Compound, Symmetry, Functional, Remark, Magnetic moment [μB/atom]
Ba6Ga2N6HI, Pm, r2SCAN, -, 0.00
Ba2C12HF, P3m1, r2SCAN, the magnetic order is undecided, 0.04